Calculated properties

hydroxylated monoclinic HfO2(-111) with 2.3 terminal and 2.3 bridging OH/nm², reaction Ru(dmbd)(CO)3 → Ru(dmbd)(CO)2* + CO (neutral ligand's displacement; dmbd = 2,3-dimethylbutadiene), 1.31 nm² cell by HSE06-D3(BJ)//r²SCAN+rVV10 (remark: not checked against measurements; the barrier may be largely the molecule's release from another site) → transition-state energy relative to the adsorbed state 1.73 eV, apparent activation energy (TS relative to the separated reactants) 0.63 eV, energy barrier of the reverse surface reaction, from adsorbed products 0.66 eV, E_a,overall incl. desorption (largest energy increase from any state to a later one) 1.73 eV